Simulation summary

RbYSTe (R3m); DFT-r2SCAN (remark: without LO-TO splitting); maximum zone-center phonon frequency (no LO-TO splitting): 237 1/cm
Au1 Bi1 Ca2 (Fm-3m), -2.25% equibiaxial strain in (001), other strain components zero; DFT-PBEsol (remark: without LO-TO splitting); maximum zone-center phonon frequency (no LO-TO splitting): 190 1/cm
Cl6 Ga1 Tl1 (R-3); BLYP (remark: doubtful); hole effective mass (harmonic mean over directions): 1.008 m_0
Ir1 Ni1 Si2 (Pmc2_1); DFT-PBEsol; atomic volume: 13.0 Å³/atom
Se4 Sn3 Te2 (P-3m1), -1.6% axial strain in the [11-20] direction; r2SCAN+D3(BJ); softest optical mode frequency at q = 0 (negative if unstable): 16.38 1/cm
silver indium telluride (AgInTe2) (R3m); DFT-PBEsol; softest optical mode frequency at q = 0 (negative if unstable): 25.45 1/cm
As1 Bi1 Ca2 Cs2 (P4mm); DFT-PBEsol (remark: doubtful); εs: 12.5
magnesium cyanamide (MgCN2) (R-3m), +1% axial strain in the [0001] direction; DFT-r2SCAN; strain energy: 1.258 meV per atom; axial stress under uniaxial loading (tensile positive): 3.773 GPa
beta-Ge3N4 (P63/m), at 10 GPa; DFT-PBEsol; theoretical direct band gap: 2.599 eV
HfV2Rh9 (P-3m1), -0.8% biaxial strain in the (0001) plane; DFT-HSE06; atomic volume: 13.6 Å³/atom
Al2 Ge1 Te1 (I-42d), shear strain of +2.25% between the [100] and [001] directions; DFT-r2SCAN; softest optical mode frequency at q = 0 (negative if unstable): 77.74 1/cm; mean clamped-ion dielectric constant: 10.09; direction-averaged n(0): 3.176
Cr1 In1 O2 (R-3m); r2SCAN+rVV10; atomic volume: 12.6 Å³/atom
Ge3SnS3Se (R3m); DFT-PBEsol (remark: without LO-TO splitting); maximum zone-center phonon frequency (no LO-TO splitting): 252 1/cm
ZrPtGe (F-43m), -4.5% biaxial strain in the (001) plane, other dimensions held; PET-OMat-S (machine-learned potential); strain energy: 90.60 meV per atom; average in-plane stress (tensile positive): -17.87 GPa
Al4 S5 Se1 (P1); PET-OMAD-S+D3(BJ) (machine-learned potential); arithmetic mean of the Voigt and Reuss shear moduli: 25.93 GPa; VRH Young's modulus: 63.96 GPa; highest Γ-point phonon frequency of the simulation cell: 504.5 1/cm; mixing enthalpy with respect to Cc Al2Se3 and Cc Al2S3: 4.064 meV per atom; Poisson's ratio (Voigt–Reuss–Hill average): 0.233; polycrystalline longitudinal sound velocity: 5.183 km/s
NaLuRuH6 (F-43m); HLE16; theoretical electronic band gap: 2.90 eV
VFe4AlSi2 (R-3m), -2.25% biaxial strain in the (10-10) plane, other dimensions held; SevenNet-l3i5 (machine-learned potential); softest optical mode frequency at q = 0 (negative if unstable): 139.5 1/cm
As2 Cu1 Pt1 Sr2 (P-6m2); WC; DOS near EF (about ±0.2 eV): 0.354 states/eV per atom
dimanganese phosphide (Mn2P) (I4/mcm); WC; DOS near EF (about ±0.2 eV): 1.166 states/eV per atom
GeMo2SiSb2 (P-4m2); DFT-r2SCAN; atomic volume: 17.9 Å³/atom
Ag1 Co1 Ga2 Ni4 (I4/mmm); vdW-DF-cx; magnetic moment per atom: 0.24 μB per atom
CsHgBiF6 (P3); DFT-PBEsol; hole effective mass (harmonic mean over directions): 2.323 m_0; arithmetic mean of the Voigt and Reuss shear moduli: 8.16 GPa; VRH Young's modulus: 23.39 GPa; elastic constant C11: 74.12 GPa; elastic constant C12: 41.97 GPa
Cs1 Li1 Mg1 S2 (C2/m); HISS (remark: without LO-TO splitting); maximum zone-center phonon frequency (no LO-TO splitting): 423 1/cm
Al1 As6 Ga3 In2 (P1); DFT-PBEsol; enthalpy of formation: -0.29 eV per atom
F6 Mo1 Sr1 (I4/m), -2% axial strain in the [110] direction; DFT-HSE06; maximum local spin moment: 1.735 μ_B
GaB3N2Sb2 (Imm2); r2SCAN+D4; theoretical electronic band gap: 0.00 eV
Bi2 Ca1 O6 (P-31m), ε_biax = -0.5% in the (0001) plane; DFT-PBEsol; strain energy: 0.519 meV per atom; average in-plane stress (tensile positive): -1.138 GPa
Mo1 N3 Ti2 Zr6 (C2/m), -1% axial strain in the [010] direction; PET-MAD-S 1.6 (machine-learned potential) (remark: without LO-TO splitting); maximum zone-center phonon frequency (no LO-TO splitting): 685 1/cm
Al2 Mo1 Ru3 (Cmmm); BEEF-vdW; enthalpy of formation: -0.48 eV per atom
NiFeS2 (P-4m2); r2SCAN+SOC; DOS near EF (about ±0.4 eV): 0.647 states/eV per atom; maximum local spin moment: 3.053 μ_B; largest magnitude of the atomic orbital moment μL: 0.061 μ_B
B1 Co2 La1 Sn2 (P4/mmm); PET-OMat-S (machine-learned potential); atomic volume: 17.6 Å³/atom
Mg3N2 (P63/mmc), +3% biaxial strain in the (0001) plane, other dimensions held; optB88-vdW; strain energy: 19.58 meV per atom; average in-plane stress (tensile positive): 7.339 GPa